DFT results

HSEsol predicts that CaSiP2 [I-42d] has a theoretical lowest direct bandgap of 2.12 eV, a ρ_calc of 2.56 g/cm³ and a ΔE vs. competing phases of 38 meV atom⁻¹.
HSE06 gives cristobalite-type BAsO4 an electron complexity factor (HSE06) of 1, a HSE06 electron effective mass along the lightest direction of 0.60 m_0, a HSE06 electron effective mass along the heaviest direction of 0.68 m_0, a minimum vertical separation between the two lowest conduction bands near the CBM (HSE06) of 2.88 eV, an assured Fermi surface complexity factor for electrons from HSE06 of 1 and an assured HSE06 electron DOS effective mass of 0.63 m_0.
r2SCAN+rVV10 predicts that Ir2BiSb5 [C2/m] has a ΔE_f of -0.32 eV/atom.
derived from the study of a defect (r2SCAN, against HSE06's band edges), and from the study of self-trapping (r2SCAN, with the carrier's self-interaction removed) gives RbGa3O5 [P212121] a reaction energy for replacement of a hole by a proton of -1.55 eV.
r2SCAN predicts that TiCuGe [Pnma] has a shear elastic modulus of 64.4 GPa and a Young modulus of 169 GPa.
r2SCAN+rVV10 gives Sn2Se3 [R-3m] a ρ_calc of 5.84 g/cm³, a ΔE vs. competing phases of 30 meV atom⁻¹, an atomisation energy per atom of 3.43 eV/atom and an electronic density of states at the Fermi level N(E_F) of 0.16 per eV per atom.
r2SCAN+rVV10 predicts that the (10-10) surface of ZnBe3Te4 [P63mc] has an E_vac − E_VBM of 5.39 eV.
r2SCAN+rVV10 gives the (01-1) facet of (N2O)(SO2F2)3 [P1] a surface energy of 0.11 J m-2.
r2SCAN+U+rVV10 gives Sr5CuO3(O2)3 [P2/c] a shear elastic modulus of 38 GPa and a Young modulus of 100 GPa.
r2SCAN+rVV10 gives the (261) facet of Rb5Ce2GdS8 [C2/m] an E_vac − E_VBM of 4.19 eV.
optB86b-vdW predicts that CuPdTe2 [R3m] has a volume per atom of 23.6 Å³/atom.
r2SCAN predicts that RbNaIn2O4 [R-3m] has a total magnetic moment per atom of 0.00 Bohr magnetons per atom.
r2SCAN gives Cu23O12 [P-1] a total magnetic moment per atom of 0.00 Bohr magnetons per atom.
PBEsol gives the (001) surface of BaMgPd [P4/nmm] a surface energy of 0.26 J m-2.
r2SCAN predicts that Zr6Al4N3 [C2/m] has a total magnetic moment per atom of 0.00 Bohr magnetons per atom.
r2SCANh gives Zn4Be12PoSe15 [Cm] a theoretical lowest direct bandgap of 2.75 eV and a theoretical SOC-corrected band gap of 2.42 eV.
r2SCAN predicts that the (010) facet of Zr2Fe3Ni [Pmma] has a surface energy of 2.24 J m-2.
r2SCAN predicts that CsAlAs2SeS4 [P1] has a ΔE_f of -0.76 eV/atom.
r2SCAN+rVV10 gives Cs4AsSe4 [P-1] a total magnetic moment per atom of 0.00 Bohr magnetons per atom.
r2SCAN+rVV10 predicts that BaCdHfTe4 [Ama2] has a ρ_calc of 5.95 g/cm³, a ΔE vs. competing phases of 101 meV atom⁻¹ and an atomisation energy per atom of 3.97 eV/atom.
r2SCAN+U predicts that Ca7Mn8Si17O48 [P1] has a ΔE_f of -2.94 eV/atom.
r2SCAN predicts that the (041) facet of CrB-type HfAl has a surface energy of 1.99 J m-2.
HSE06 predicts that HfZr4N [C2/c] has a theoretical band-gap energy of 0.00 eV.
DD-RSH-CAM with spin-orbit coupling gives Na2PdSe2 [Immm] a theoretical DD-RSH-CAM minimum direct gap minus fundamental gap of 0.96 eV.
r2SCAN predicts that YNiSn [Pnma] has a total magnetic moment per atom of 0.00 Bohr magnetons per atom.
r2SCAN+rVV10 gives Rb5Ag42 [Cmmm] a ΔE_f of 0.04 eV/atom.
r2SCAN gives W5B6 [P63/mmc] a shear elastic modulus of 125 GPa and a Young modulus of 329 GPa.
r2SCAN+rVV10 predicts that a neutral missing Ag atom (VAg) in LiTl5Ag4S10 [Pc] has a change in net magnetic moment per vacancy of 0.00 Bohr magnetons.
HSE06 predicts that AlCrO3 [R-3] has a total magnetic moment per atom of 0.00 Bohr magnetons per atom.
r2SCAN+rVV10 predicts that ZnAuF7 [Imma] has a total magnetic moment per atom of 0.00 Bohr magnetons per atom.
r2SCAN predicts that the (203) facet of SrLaPrCo2ThO8 [P4mm] has a surface energy of 0.97 J m-2.
HSE06 gives K4Ba4Bi4HfSn3O24 [I4mm] a theoretical band-gap energy of 0.77 eV.